Calculated properties

Within r2SCAN+rVV10, the reaction O-H* + MoCl5 → O-MoCl4* + HCl at a full inhibitor layer of 1,2,4-triazole (bound by triazole + OH* → C2H2N3* + H2O; 3.4 per nm²) on amorphous SiO2 with 4.1 OH per 100 Å² of surface (1.45 nm² surface unit cell) (remark: one patch of a glass that a learned potential made; the slab has a lower form) is found to have a r‡(H–Cl) for the reacting atoms of 1.61 Å, a r‡(Mo–O) for the reacting atoms of 2.33 Å, a r‡(O–H) for the reacting atoms of 1.20 Å and a r‡(Mo–Cl) for the reacting atoms of 3.66 Å. Within DFT-HSE06, La at the B position in c-BP (remark: not converged with the cell's size; less sure for a partly filled d or f shell) is found to have a (+1/0) donor level above the valence band of 0.55 eV and a (+1/0) donor level below the conduction band of 1.41 eV. Within ωB97M-V/SMD//B3LYP-D4, the aqueous oxidation of the Si-Si bond of SiH2(OH)-SiH2BH3⁻ (a cluster model of boron-doped silicon) by HO2⁻ (1 M etchant, +3 explicit H2O, multi-step oxidation) (remark: this method missed its lab check; continuum solvation is poor at so high a charge) is found to have a gas-phase electronic component of the free-energy barrier at 25 °C of 187.0 kJ/mol, a ΔΔG‡_solv (continuum model, 25 °C) of -199.5 kJ/mol, a zero-point correction to the Gibbs free energy barrier at 25 °C of 10.5 kJ/mol, a thermal enthalpy part of the Gibbs energy barrier at 25 °C of -2.5 kJ/mol and a −TΔS‡ at 25 °C of 58.5 kJ/mol. Within r2SCAN on HSE06 geometries, a B–vacancy defect pair (B_Ge–V_Si) in zinc-blende Si0.5Ge0.5 (an ordered alloy, charge -1, spin 1, about C3v symmetry, nucleus: Ge with 4 Si at 2.40 to 2.41 Å, 4.08 Å from the atom with the most spin, mean of 3 alike) (remark: the ground state is unsure) is found to have a N↑ − N↓ in the atom's Voronoi cell of 0.026 electrons. Within scalar-relativistic CCSD(T), the Co + Tc system (two neutral atoms in free space) (lowest state identified, atoms colliding head-on, vs. initial relative kinetic energy) (remark: not checked against measurements; less sure, as one determinant describes the pair poorly) is found to have a minimum approach distance at an energy of 1 eV of 1.701 Å, a minimum approach distance at an energy of 3 eV of 1.603 Å, a minimum approach distance at an energy of 10 eV of 1.414 Å and a minimum approach distance at an energy of 30 eV of 1.229 Å. Within r2SCAN on r2SCAN+rVV10 geometries, a C atom (bonded to 3 H and Ga; C-Ga 1.98 Å) of intact adsorbed GaMe3 on pristine (0001) facet of α-phase Al2O3 (coverage 0.73 × 10¹⁴ cm⁻²) (remark: at best metastable, as a reacted form is lower) is found to have a Bader atomic charge q(C) in the electronic ground state of -0.43 e, a Bader charge of C with the core hole (hole charge included) of -1.23 e and an extra electrons in the adsorbate's Bader volumes with the core hole relative to the ground state (overestimate of charge transfer) of 0.14. A single vacancy in Ru in P63/mmc was studied in DFT-r2SCAN (remark: this method missed its lab check on diffusion in compounds, but not in pure metals), where its formation energy E_f equals 2.88 eV. Within r2SCAN+rVV10, nonpolar layered hexagonal GaN in which the layers are held flat and scandium substitutes for 41.7% of the cations by filling neighboring basal layers in sequence (Ga28Sc20N48 periodic cell, no epitaxial constraint, relaxed lattice) is found to have a unit-cell edge length a of 3.528 Å and a unit-cell dimension along the c axis of 4.413 Å. Within optB88-vdW//rev-vdW-DF2, adsorbed cyclic CH2CH2CH2CH2CH2 on the CoSi(100) surface exposing both Co and Si (remark: the same calculation in rev-vdW-DF2 missed its lab check on binding energies) is found to have a G_ads (harmonic), 10 Pa, 200 °C of 0.46 eV, a G_ads (harmonic), 10 Pa, 300 °C of 0.70 eV and a G_ads (harmonic), 10 Pa, 400 °C of 0.93 eV. gaseous SiHFCl2 (name: dichlorofluorosilane) was studied in binary-encounter-Bethe (BEB) theory on Hartree-Fock orbitals with an ωB97M-V threshold (remark: not checked against measurements), where its total electron ionization cross section at 200 eV equals 7.39 Å², its total electron ionization cross section at 500 eV equals 4.38 Å² and its total electron ionization cross section at 1000 eV equals 2.67 Å². gaseous CH3CH2OH was studied in PBE0-D3(BJ), where its minimum C-H distance equals 1.090 Å, its longest C-H bond length equals 1.10 Å, its C-C distance equals 1.51 Å, its bond length d(C–O) equals 1.42 Å and its bond length d(O–H) equals 0.96 Å. Within PBEsol + defect scattering theory, Zr at the Al position in Al3Sc in Pm-3m (remark: not checked against measurements) is found to have a dρ_0/dc (c → 0) of 32.7 μΩ cm per at.%. An O atom (bonded to 3 Hf at 1.99 to 2.32 Å; 3.3 Å from the defect's centre; 3.0 Å into the amorphous HfO2 from the interface) at an O vacancy (charge +2; 4.2 Å into the amorphous HfO2 from the interface) in a stack of HfO2/Si(001) interface was studied in DFT-HSE06 (remark: one small model of the interface; includes a wider rearrangement of the stack; atoms move off their sites; the defect has rebonded away from its first site; not converged with the cell's size), where its net charge on O from ground-state IAO population analysis equals -0.78 e. Within rev-vdW-DF2, the reaction Cu(CH3N(CH3)CH2CH(CH2)O)* → Cu* + CH3N(CH3)CH2CH(CH2)O* on Al-terminated θ-CuAl2(001) (remark: this method puts whole depositions too far uphill; the surface itself rearranges) is found to have an energy change of the surface reaction, each species adsorbed on its own of -0.09 eV. Tricarbonyl(trimethylenemethane)ruthenium adsorbed on a full inhibitor layer of aniline (bound by aniline + OH* → C6H6N* + H2O; 4.2 per nm²), less one molecule per cell, on Cu2O(100) with 5.6 bridging OH per nm² (a model of copper's native oxide) (1.43 nm² cell, gas at 10 Pa) was studied in transition-state theory on rev-vdW-DF2//r2SCAN+rVV10 (remark: not checked against measurements; with estimated vibrations), where its log10(equilibrium coverage) of the molecularly adsorbed species at 250 °C, as a fraction of sites and with reactions neglected equals -9.8. Within a mean-field microkinetic model on RPBE//rev-vdW-DF2 (worse than guessing on published processes), thermal-mode ALD of Al3Ta, step 1 Ta(CH3O)5, step 2 AlCl3, step 3 H2, on the Al-terminated Al3Ta(110) growth surface (doses: 10 Pa for 2 s then 100 Pa for 10 s then 100 Pa for 10 s, with 5 s purges) (remark: this model missed its lab check; the model has no sink for the precursor's carbon, so any that stays limits growth; saturation is unsure, as dense layers rebuild the surface; no growth of Al3Ta, with solid Ta2O5 favoured; that may be false, as this functional puts deposition too far uphill; not yet steady) is found to have a net Al loading per cycle at T = 300 °C of 0.00 atoms/nm², a net Ta loading per cycle at T = 300 °C of 0.00 atoms/nm², a net Al loading per cycle at T = 400 °C of -0.31 atoms/nm² and a net Ta loading per cycle at T = 400 °C of -0.10 atoms/nm².